Simulation summary

F on O's site in amorphous InGaZnO4 of low density (5.24 g/cm³), Fermi level at the conduction band minimum, against ½F2 and ½O2 | HSE06 (remark: a learned potential made the glass; not checked against measurements; some of its traps are shallow in r2SCAN, and may ionise in a larger cell) | site-to-site standard deviation of the formation energy in charge state -1: 0.38 eV